DFT results

crystal & space group & case & method & density of states within about 0.4 eV of the Fermi level [states/eV per atom] \\
\hline
Ga$_4$ZnAu$_3$Sr$_2$ & No. 115 & Au$_\text{Zn}^{×}$ center, simulation box of 40 atoms & r2SCAN+rVV10+SOC & 0.422 \\